Computed values

Formula	Space group	Method	Remark	ΔHf [eV per atom]
Ti6AgSn	P-6m2	PET-OMat-S (machine-learned potential)	-	-0.12
VGa2F4	I4/mmm	DFT-r2SCAN	-	-2.31
PbS2	Pnnm	SG4	-	-0.21
TaNi5	C2/m	optB86b-vdW	doubtful: it includes the strain energy of another functional's geometry	-0.25
NaCd2GaSe2S2	Fmm2	DFT-r2SCAN	-	-0.93
Mg2ZrIn	P4/mmm	DFT-PBEsol	-	-0.23
MgMo2Pt3	P4/mmm	DFT-PBEsol	-	-0.45
Ba2Pt3	R-3m	r²SCAN+SOC	-	-0.74
In5P4Sb	R3m	PET-OMat-S (machine-learned potential)	-	-0.17
AgCuHgSiSe4	I-4	BEEF-vdW	-	-0.23
ZnSm2Y	P4mm	PET-OMat-S (machine-learned potential)	-	-0.17
Y2NBi	P4/nmm	DFT-r2SCAN	-	-1.52
BaSrPtI	P21/m	optB88-vdW	doubtful: it includes the strain energy of another functional's geometry	-1.35
BaCa2S3	P-3m1	DFT-r2SCAN	-	-2.40
Nb5Ga	P2/m	MACE-MPA-0 (machine-learned potential)	-	-0.13
Pb5Si3	Pm	DFT-r2SCAN	-	0.40